With DFT (PBEsol), we obtain for Al3CuP2Se2 (P-4m2) (biaxial ε_∥ = -1%, (001) plane) (remark: without LO-TO splitting) a highest optical phonon frequency at Γ of 452 cm-1.
Calculations on Bi2S2BrI (Pmm2) with rev-vdW-DF2 (remark: without LO-TO splitting) yield a highest optical phonon frequency at Γ of 207 cm-1.
Calculations on GaSeF (P21/m) with SevenNet-0+D3(BJ) (machine-learned potential) (remark: without LO-TO splitting) yield a highest optical phonon frequency at Γ of 580 cm-1.
Calculations on AlPtRhTi (I-4m2) (cell parameters taken from TiCoPtAl) with hybrid DFT (HSE06) (remark: without LO-TO splitting) yield a highest optical phonon frequency at Γ of 375 cm-1.
With SevenNet-0 (machine-learned potential), we obtain for C40 niobium disilicide (remark: without LO-TO splitting) a highest optical phonon frequency at Γ of 363 cm-1.
With hybrid DFT (HSE06), we obtain for As2CaIr2 (I4/mmm) (remark: without LO-TO splitting) a highest optical phonon frequency at Γ of 280 cm-1.
Calculations on GaSrZn3 (I4mm) with DFT (r2SCAN) (remark: without LO-TO splitting) yield a highest optical phonon frequency at Γ of 181 cm-1.
Calculations on NbGaF6 (P312) (-0.8% biaxial strain in the (0001) plane) with DFT (PBEsol) (remark: without LO-TO splitting) yield a highest optical phonon frequency at Γ of 650 cm-1.